We ran r2SCAN+D3(BJ) on NaLiCO₃ (C2/m, no. 12) (remark: doubtful: it includes the strain energy of another functional's geometry) and found that its energy of mixing from Na2CO3 and Li2CO3 in the C2/m structure is 60.79 meV/atom.
When Na3LiC2O6 (Cm) is calculated with DFT-PBE (remark: doubtful: the cell and its end members may not have kept one structure), the energy of mixing from Na2CO3 and Li2CO3 in the C2/m structure is 19.92 meV/atom.
When ordered Na₀.₅Li₁.₅CO₃ (C2/m, no. 12) is calculated with DFT-r2SCAN (remark: doubtful: the cell and its end members may not have kept one structure), the energy of mixing from Na2CO3 and Li2CO3 in the C2/m structure is 38.21 meV/atom.